DFT results

vacuum-separated HfO2 (101) slab containing 6 cation planes and constructed from the non-centrosymmetric orthorhombic structure (space group Pca2_1), c-axis polarization, 36 Å² cell, 3 H2O added to each surface, 1 H⁺ relocated from the positively poled to the negatively poled surface / HSE06 on r2SCAN+rVV10 geometries (remark: this method missed its lab check; sensitive to the arrangement of H; the k-mesh can miss a band edge) / bulk-referenced ionization potential of the positively polarized surface: 6.12 eV / ionisation potential from the bulk valence band maximum at the negatively polarised face: 6.25 eV